Simulation summary

| compound | system | method | remark | result |
|---|---|---|---|---|
| amorphous Ga-Zn oxide (Ga:Zn = 5:1) | O atom (neighbours Ga at 1.88 Å (which has 5 O), Ga at 1.89 Å (3 O), Zn at 2.01 Å (4 O); 2.89 Å from the defect) at an O vacancy (charge +1; the missing O was bonded to 3 Ga; nearest metals Ga at 1.9 Å, Ga at 2.1 Å, Ga at 2.9 Å, Ga at 3.0 Å and Zn at 3.5 Å) | DFT-r2SCAN | a learned potential made the glass; this form is never the stable one in HSE06 | s-like net spin within the atom's PAW radius 0.005 electrons; p-orbital spin population in the atom's PAW sphere 0.055 electrons |
| H-terminated Si(111) (initially one H per surface Si) with 7.8 H atoms per nm² replaced by Br | recoil ejection of SiBr from the surface, whole SiBr group kicked along the outward surface normal, 3 Si–Si bonds to the surface, group's Si atom 2.23 Å below the topmost atom, 1.15 nm² cell, 0 K | DFT-r2SCAN | - | mean Si-Si bond length between it and the surface before the kick 2.35 Å; initial Si-Br bond length within the group 2.23 Å; group Bader charge q_Bader before recoil 0.03 e |
| hydroxylated w-ZnO(0001) with a bridging OH coverage of 5.6 nm⁻² | surface Zn atom (bonded to 3 O, and to C of the adsorbate; 1.1 Å below the adsorbate-free surface's top heavy atom) beside intact adsorbed C2H4, surface coverage 0.92 nm⁻² | HSE06 ΔSCF on r2SCAN+rVV10 geometries | the slab has an unscreened polarization field; the slab's own field lowers the top's lines by roughly 0.2 eV against the substrate's; its calibration, in a metal, may not carry over; a bond of the surface opens | Zn 2p3/2 BE (vs. E_vac of the adsorbate-free surface, one-point calibration to experiment) 1023.64 eV |
| outward migration of carbon at the Rh(211) stepped surface | 1.4 carbon atoms per square nanometer, reaching the best surface site from the best buried site no deeper than 2.15 Å | r2SCAN+rVV10 + harmonic transition-state theory on rescaled rev-vdW-DF2 geometries and vibrations | the same calculation in rev-vdW-DF2 missed its lab check; the slab may have a lower magnetic state | log₁₀ rate constant (s⁻¹) at 200 °C 4.5; log₁₀ rate constant (s⁻¹) at 300 °C 6.0; log₁₀ rate constant (s⁻¹) at 400 °C 7.1 |